Simulation summary

## (11-20) Ir2O6Y surface (P-31m), slab thickness = 7.8 Å
DFT (LDA) results
remark: not the ground state; doubtful: the cells may differ in a second way, such as a distortion that only some of them made, so their differences needn't come from the stated change
largest spin moment on one atom: 0.001 μB

## ZnInAsSe (R3m), (11-20) surface, 16.7 Å film
HISS results
computed band gap: 1.85 eV

## Au9CuIn2 (P4/mmm), Ag substituting for Au (site 4 of 4), 1 in 18
DFT (r2SCAN) results
density of states within about 0.4 eV of the Fermi level: 0.302 states/eV per atom

## GaN3Zr4 (P6_3/mmc)
DFT (r2SCAN) results
lattice constant a: 3.248 Å
lattice constant c: 24.64 Å